Computed values

Compound; Symmetry; Functional; Mean free path of electrons at 300 K [nm]
SnLa2Te7; Cmmm, No. 65; phonons alone in PBEsol, at 300 K; 5.3
InCu3S4; I-42m, No. 121; phonons alone in PBEsol, at 300 K; 6.5
LiPd2Cu2; R-3m; phonons alone in r2SCAN, at 300 K; 34.0
AlBe16Pd4Li3; P-43m, No. 215; phonons alone in PBEsol, at 300 K; 14.8
HfScN2; P4/mmm, No. 123; phonons alone in PBEsol, at 300 K; 11.9
SiB4As3; I-42m; phonons alone in PBEsol, at 300 K; 14.6
Hf4Si3AsTe4; P-42m, No. 111; phonons alone in PBEsol, at 300 K; 16.6
Ag5MgCa; I-4m2, No. 119; phonons alone in r2SCAN, at 300 K; 19.5